Computed values

| Compound | System | Method | Remark | Principal component of A(⁶⁷Zn) with the smallest absolute value [MHz] | ⁶⁷Zn principal hyperfine coupling constant (intermediate in magnitude) [MHz] | ⁶⁷Zn A-tensor principal value (largest by magnitude) [MHz] |
|---|---|---|---|---|---|---|
| O1 Zn1 | Zn-site vacancy complexed with a substitutional F impurity at the O site, charge 0, spin 1/2, about C1 symmetry, nucleus: Zn with 4 O at 1.93 to 2.01 Å, 2.01 Å from the atom with the most spin | HSE | the isotropic part lacks core polarization | -13.6 | -20.0 | -20.8 |